Computed values

1. CoAuSn6 (R-3, No. 148): GGA-PBEsol volume 23.5 Å³/atom
2. Sr2NiO2Cl2 (I4/mmm, No. 139), spin polarisation off: GGA-PBEsol volume 17.0 Å³/atom